compound  space group  functional  mixing energy relative to ZnO and MgO in the Fm-3m structure [meV atom⁻¹]
MgZnO2  P4/mmm, tetragonal  rigid-ion Morse (force field)  3.407